DFT results

Formula	Symmetry	System	Theory	Remark	Result
WRhO4	Cmmm	-	DFT-PBEsol	-	formation energy -1.56 eV/atom
Al2As3Ga	P3m1	+1% biaxial strain in the (10-10) plane	DFT-HSE06	-	calculated band gap 1.89 eV
AgMgRbTe2	I-4m2	+0.5% uniaxial strain along [001]	DFT-r2SCAN	-	lowest optical phonon at the zone centre (negative if imaginary) 44.64 cm⁻¹; mean electronic relative permittivity 5.378; long-wavelength refractive index (mean over directions) 2.319
BClMg2N2	C2/c	-	DFT-r2SCAN	without LO-TO splitting	highest zone-center phonon 1765 cm-1
CaCu2NSi2	I4/mmm	-	DFT (LDA)	doubtful: it includes the strain energy of another functional's geometry	formation energy -0.61 eV/atom
Mg2Sc2Ni	I4/mmm	-	DFT-r2SCAN	-	formation energy -0.24 eV/atom
Sr2Zr3O8	C2/m	-	MACE-MPA-0 (machine-learned potential)	-	bulk modulus 98 GPa
CFe2Si2Y2	C2/m	at 1.5 GPa	HISS	-	density of states within about 0.2 eV of the Fermi level 0.247 states/eV per atom
NS	P21/c	-	rVV10	doubtful: a label or description may not fit the structure that was computed	calculated band gap 1.96 eV
Zr2S4Br3Cl	P1	-	DFT (LDA)	doubtful: it includes the strain energy of another functional's geometry	formation energy -1.51 eV/atom
K2Li4BiSb	Pmm2	-0.75% uniaxial strain along [001]	DFT-r2SCAN	without LO-TO splitting	highest zone-center phonon 392 cm-1
Fe3GaSi2	P4/mmm	-	DFT-PBEsol	-	volume 10.6 Å³/atom
Cs2GeHgSe4	I-42m	-	PET-OMAD-S (machine-learned potential)	-	bulk modulus 20 GPa
Cu2Si	P-62m	-	DFT-r2SCAN	-	lattice constant a 6.907 Å; lattice constant c 2.619 Å; density 7.144 g/cm³; mean distance to the nearest neighbour 2.473 Å; shortest distance from Cu to another atom 2.434 Å
GaPd8	I4/mmm	-	optPBE-vdW	-	density of states within about 0.2 eV of the Fermi level 1.188 states/eV per atom
KAlSi	P63/mmc	-	DFT-PBEsol	without LO-TO splitting	highest zone-center phonon 444 cm-1